First-principles data

ωB97X-D3(BJ) predicts that the transition state of the gas-phase silylation Ni(Me-amd)2 + SiH4 → Ni(Me-amd)(SiH3) + HMe-amd (triplet path; HMe-amd: N,N'-dimethylacetamidine, Me-amd: N,N'-dimethylacetamidinate) has a r(Ni–N) for the bond being broken of 2.02 angstrom, a Ni–N Mayer BO (bond being broken) of 0.66, a r(H–Si) for the bond being broken of 1.79 angstrom, a H–Si Mayer BO (bond being broken) of 0.48, a length of the forming Ni–Si bond of 2.52 angstrom and a Mayer's bond order for the nascent nickel-silicon bond of 0.48.